Simulation summary

* gaseous Cr(CO)4(NH3)⁻, doublet, anion of: amminetetracarbonylchromium: ωB97X-D3(BJ) distance from the Cr centre to the nearest ligand C atom 1.808 angstrom, center-to-ligand d_max(Cr–C) 1.873 angstrom, chromium–nitrogen distance 2.206 angstrom, narrowest C–Cr–C angle 87 °, max. bond angle C-Cr-C 163 °, smallest C–Cr–N valence angle 91 °